{"formula": "the transition state of the gas-phase addition MoO2Cl2 + GeH4 → Mo(GeH3O)(OH)Cl2", "case": "singlet path", "xc": "ωB97X-D3(BJ)", "H-Ge distance (breaking bond) [Å]": 1.91, "H-Ge Mayer bond order (breaking bond)": 0.36, "H-O distance (forming bond) [Å]": 1.14, "H-O Mayer bond order (forming bond)": 0.58, "Ge-O distance (forming bond) [Å]": 2.19, "Ge-O Mayer bond order (forming bond)": 0.43}